Computed values

1. substitutional C on the Si site near the interface of SiO2 on the polar faces of 4H-SiC, model 3, Si-face (0001) 4H-SiC/SiO2 interface 1, 0.8 Å into the 4H-SiC, 3C+1O coordination: HSE06 (remark: one site in one model; this method missed its lab check) transition level above valence band of amorphous SiO2 (-1/-2) 5.53 eV, transition level below conduction band of amorphous SiO2 (-1/-2) 1.95 eV